Computed values

formula, space group, method, "ω_p,intra [eV]"
cubic Hg2SrLi, No. 225, "r²SCAN, from the optical spectrum", 6.19
tetragonal Zr4ON4, No. 87, "r²SCAN, from the optical spectrum", 4.59